{"formula": "ZnCd3Te3Se", "sg": "R3m", "xc": "r2SCAN", "theoretical density [g/cc]": 5.635, "nearest-neighbor distance averaged over all atoms [Å]": 2.635, "cell parameter a [Å]": 8.980, "unit-cell parameter c [Å]": 10.94, "average of the 4 shortest interatomic distances from the Zn site [Å]": 2.624}
{"formula": "Ga3AlSb2As2", "sg": "Amm2", "xc": "r2SCAN", "theoretical density [g/cc]": 5.062, "nearest-neighbor distance averaged over all atoms [Å]": 2.529, "cell parameter a [Å]": 4.181, "unit-cell parameter b [Å]": 8.357, "unit-cell parameter c [Å]": 11.82, "average distance from Sb to its 4 nearest neighbors [Å]": 2.621}